At the rVV10 level, lithium replacing tantalum (site 2 of 2) in 4Hb-TaS2 (P63/mmc) (on 1 of 12 sublattice sites) shows an energy of substitution of 2.15 eV.
At the r²SCAN level, zirconium replacing titanium in strontium titanium fluoride SrTiF5 (C2/c) (on 1 of 4 sublattice sites) (remark: doubtful) shows an energy of substitution of 0.01 eV.
According to r²SCAN, mercury replacing indium in CuAu-ordered InCuS2 (on 1 of 8 sublattice sites) has an energy of substitution of 1.48 eV.
According to vdW-DF3-opt2, silicon replacing gallium in rock-salt GaTe (on 1 of 27 sublattice sites) has an energy of substitution of 0.87 eV.
At the r²SCAN level, scandium replacing copper in chalcopyrite-type CuPN2 (on 1 of 8 sublattice sites) shows an energy of substitution of 0.38 eV.
At the PBEsol level, oxygen replacing sulfur in HfCuNS (R-3m) (on 1 of 8 sublattice sites) shows an energy of substitution of -0.72 eV.
At the r²SCAN+SOC level, silver replacing magnesium (13-fold site) in Mg-Hf-Pt compound Mg2Hf2Pt3 (R3m) (on 1 of 8 sublattice sites) (remark: doubtful: it includes the strain energy of another functional's geometry) shows an energy of substitution of 1.28 eV.
According to r²SCAN, germanium replacing arsenic (site 1 of 6) in Ga5In2PAs6 (Cm) (on 1 of 18 sublattice sites) (remark: doubtful) has an energy of substitution of 1.32 eV.
At the r²SCAN level, aluminum replacing zinc in Ca-Zn-Ga compound CaZn2Ga3 (P6/mmm) (on 1 of 12 sublattice sites) shows an energy of substitution of 0.25 eV.
According to r²SCAN, calcium replacing strontium in Sr-Pt-Ga-Sn compound Sr2Pt3Ga4Sn (P-4m2) (on 1 of 8 sublattice sites) has an energy of substitution of 0.07 eV.
According to SCAN, arsenic replacing nitrogen in Al2Ga4N3P3 (R3) (on 1 of 6 sublattice sites) (remark: doubtful: it includes the strain energy of another functional's geometry) has an energy of substitution of 0.09 eV.
According to WC, silicon replacing aluminum (site 1 of 3) in Al3GaN2As2 (Pm) (on 1 of 12 sublattice sites) (remark: doubtful: it includes the strain energy of another functional's geometry) has an energy of substitution of 1.74 eV.